Na2ZrSe3 (C2/m) by r²SCAN -> net magnetization 0.0 μ_B/atom
La(CN$_{2}$)F (Cmcm) by optB86b-vdW -> mean atomic volume 13 Å³ per atom
TbAu2Si2 (I4/mmm) by r²SCAN -> G-modulus 51 GPa, Young modulus 135 GPa
HgTeSe2 (C2/m) by r2SCAN+rVV10 -> ρ$_{calc}$ 7.37 g/cm^3, E$_{compound}$ − E$_{competing}$ phases 10 meV per atom, energy of cohesion 2.29 eV per atom